RuSe2 (Pa-3) by a search for surface states (r²SCAN) → calculated in-gap extent of unoccupied surface states below the bulk CBM 0.00 eV, calculated extension of filled surface states into the gap from the valence band edge 0.20 eV, calculated energy range of the band gap covered by surface states 0.20 eV
AgNbO3 (Cmcm) by a search for surface states (r²SCAN) (remark: may differ on a face or cut of like energy; a learned potential puts a cut that couldn't be used 0.12 J/m² lower; the crystal distorts in a learned potential) → calculated in-gap extent of unoccupied surface states below the bulk CBM 0.00 eV, calculated extension of filled surface states into the gap from the valence band edge 0.23 eV, calculated energy range of the band gap covered by surface states 0.23 eV
CuAu-I In0.5Al0.5As by a search for surface states (r²SCAN) (remark: may differ on a face or cut of like energy) → calculated in-gap extent of unoccupied surface states below the bulk CBM 0.10 eV, calculated extension of filled surface states into the gap from the valence band edge 0.02 eV, calculated energy range of the band gap covered by surface states 0.12 eV
chalcopyrite MgSnAs2 by a search for surface states (r²SCAN) (remark: may differ on a face or cut of like energy) → calculated in-gap extent of unoccupied surface states below the bulk CBM 0.00 eV, calculated extension of filled surface states into the gap from the valence band edge 0.00 eV, calculated energy range of the band gap covered by surface states 0.00 eV
zinc-blende ZnTe by a search for surface states (r²SCAN) → calculated in-gap extent of unoccupied surface states below the bulk CBM 0.00 eV, calculated extension of filled surface states into the gap from the valence band edge 0.00 eV, calculated energy range of the band gap covered by surface states 0.00 eV
zinc-blende ZnPo by a search for surface states (r²SCAN) → calculated in-gap extent of unoccupied surface states below the bulk CBM 0.00 eV, calculated extension of filled surface states into the gap from the valence band edge 0.00 eV, calculated energy range of the band gap covered by surface states 0.00 eV
Mg6TiO8 (Fm-3m, No. 225) by a search for surface states (r²SCAN) → calculated in-gap extent of unoccupied surface states below the bulk CBM 0.04 eV, calculated extension of filled surface states into the gap from the valence band edge 0.41 eV, calculated energy range of the band gap covered by surface states 0.45 eV
Ba3In2O5Cl2 (I4/mmm, No. 139) by a search for surface states (r²SCAN) → calculated in-gap extent of unoccupied surface states below the bulk CBM 0.00 eV, calculated extension of filled surface states into the gap from the valence band edge 0.00 eV, calculated energy range of the band gap covered by surface states 0.00 eV
AgGaTe2 (I-42d) by a search for surface states (r²SCAN) (remark: may differ on a face or cut of like energy) → calculated in-gap extent of unoccupied surface states below the bulk CBM 0.00 eV, calculated extension of filled surface states into the gap from the valence band edge 0.00 eV, calculated energy range of the band gap covered by surface states 0.00 eV
BaSn(BO3)2 (R-3) by a search for surface states (r²SCAN) → calculated in-gap extent of unoccupied surface states below the bulk CBM 0.45 eV, calculated extension of filled surface states into the gap from the valence band edge 0.71 eV, calculated energy range of the band gap covered by surface states 1.16 eV
Cu2ZnSiTe2Se2 (C2, No. 5) by a search for surface states (r²SCAN) (remark: may differ on a face or cut of like energy) → calculated in-gap extent of unoccupied surface states below the bulk CBM 0.00 eV, calculated extension of filled surface states into the gap from the valence band edge 0.00 eV, calculated energy range of the band gap covered by surface states 0.00 eV
Mg3MoO6 (R3) by a search for surface states (r²SCAN) (remark: a learned potential puts a cut that couldn't be used 0.43 J/m² lower) → calculated in-gap extent of unoccupied surface states below the bulk CBM 0.00 eV, calculated extension of filled surface states into the gap from the valence band edge 1.31 eV, calculated energy range of the band gap covered by surface states 1.31 eV
chalcopyrite-type ZnSiP2 by a search for surface states (r²SCAN+rVV10) (remark: may differ on a face or cut of like energy) → calculated in-gap extent of unoccupied surface states below the bulk CBM 0.52 eV, calculated extension of filled surface states into the gap from the valence band edge 0.00 eV, calculated energy range of the band gap covered by surface states 0.52 eV
Lu3SbO7 (Cmcm, No. 63) by a search for surface states (r²SCAN) → calculated in-gap extent of unoccupied surface states below the bulk CBM 0.79 eV, calculated extension of filled surface states into the gap from the valence band edge 0.17 eV, calculated energy range of the band gap covered by surface states 0.96 eV
B3 BeS by a search for surface states (r²SCAN) → calculated in-gap extent of unoccupied surface states below the bulk CBM 0.28 eV, calculated extension of filled surface states into the gap from the valence band edge 0.00 eV, calculated energy range of the band gap covered by surface states 0.28 eV
ordered ZnSn0.5Si0.5N2 (Pmn21, No. 31) by a search for surface states (r²SCAN+rVV10) → calculated in-gap extent of unoccupied surface states below the bulk CBM 0.00 eV, calculated extension of filled surface states into the gap from the valence band edge 0.17 eV, calculated energy range of the band gap covered by surface states 0.17 eV
ordered Cd0.75Zn0.25Te (P-43m, No. 215) by a search for surface states (r²SCAN+rVV10) → calculated in-gap extent of unoccupied surface states below the bulk CBM 0.00 eV, calculated extension of filled surface states into the gap from the valence band edge 0.01 eV, calculated energy range of the band gap covered by surface states 0.01 eV
luzonite-type In3GaAs4 (P-43m) by a search for surface states (r²SCAN+rVV10) → calculated in-gap extent of unoccupied surface states below the bulk CBM 0.00 eV, calculated extension of filled surface states into the gap from the valence band edge 0.00 eV, calculated energy range of the band gap covered by surface states 0.00 eV
ordered Hg0.2Cd0.8S (R3m, No. 160) by a search for surface states (r²SCAN+rVV10) (remark: may differ on a face or cut of like energy) → calculated in-gap extent of unoccupied surface states below the bulk CBM 0.00 eV, calculated extension of filled surface states into the gap from the valence band edge 0.00 eV, calculated energy range of the band gap covered by surface states 0.00 eV
perovskite CaHfO3 by a search for surface states (r²SCAN) (remark: may differ on a face or cut of like energy) → calculated in-gap extent of unoccupied surface states below the bulk CBM 0.87 eV, calculated extension of filled surface states into the gap from the valence band edge 0.72 eV, calculated energy range of the band gap covered by surface states 1.58 eV
ordered In0.25Ga0.75As (P-43m, No. 215) by a search for surface states (r²SCAN+rVV10) → calculated in-gap extent of unoccupied surface states below the bulk CBM 0.00 eV, calculated extension of filled surface states into the gap from the valence band edge 0.00 eV, calculated energy range of the band gap covered by surface states 0.00 eV
ordered Mg0.75Zn0.25Se (P-43m, No. 215) by a search for surface states (r²SCAN+rVV10) → calculated in-gap extent of unoccupied surface states below the bulk CBM 0.00 eV, calculated extension of filled surface states into the gap from the valence band edge 0.05 eV, calculated energy range of the band gap covered by surface states 0.05 eV
CdAsP (Pna21, No. 33) by a search for surface states (r²SCAN) → calculated in-gap extent of unoccupied surface states below the bulk CBM 0.00 eV, calculated extension of filled surface states into the gap from the valence band edge 0.00 eV, calculated energy range of the band gap covered by surface states 0.00 eV
mullite-type Bi2Ga4O9 by a search for surface states (r²SCAN) (remark: may differ on a face or cut of like energy; the crystal distorts in a learned potential) → calculated in-gap extent of unoccupied surface states below the bulk CBM 0.00 eV, calculated extension of filled surface states into the gap from the valence band edge 0.34 eV, calculated energy range of the band gap covered by surface states 0.34 eV